First-principles data

Crystal  Space group  Case  Method  Remark  Ionization energy [eV]
Fe2O5Rb4  #15  (10-1) surface plane, terminated by Rb over a half-occupied layer of O and Rb2Fe2O3, from the bulk band edges  r2SCAN+U  -  3.4
NaH (sodium hydride)  #225  (110) surface plane, terminated by a half-occupied layer of NaH over NaH, from the bulk band edges  HSE06  -  5.0
Ag2Al2S3Se  #5  (20-1) surface plane, terminated by S over Al, from the bulk band edges  HSE06  -  6.8
As3In4P  #25  (010) surface plane, terminated by InP over InAs, from the bulk band edges  r2SCAN+rVV10  -  5.2
Pb3O4  Pbam  (010) surface, ending in Pb (out of PbO) over O (out of PbO) and O, from the bulk band edges  HSE06  -  4.5
MgCd4Te5  I-4m2  (001) surface, ending in half a plane of Cd over Te, Cd, Te, Cd, Te and Mg, from the bulk band edges  r2SCAN+rVV10  -  5.4
La3CuO2S3  Pnma  (013) surface, ending in O over CuO, from the bulk band edges  HSE06  -  4.2
HfLa2Se5  #62  (011) surface plane, terminated by La over Se, from the bulk band edges  HSE06  -  4.5
CrVO4-type indium(III) phosphate  #63  (112) surface plane, terminated by O over O and O, from the bulk band edges  r2SCAN  -  8.3
KNaNbNdO5  #129  (101) surface plane, terminated by Na over 2 O, from the bulk band edges  r2SCAN  4f levels left out  4.5
LaNiSb  #216  (111) surface plane, terminated by a half-occupied layer of La over Ni, from the bulk band edges  r2SCAN  -  2.1
Ruddlesden–Popper Ba3O7Zr2  -  (100) surface plane, terminated by Ba3O7Zr2 over Ba3O7Zr2, from the bulk band edges  r2SCAN  -  4.5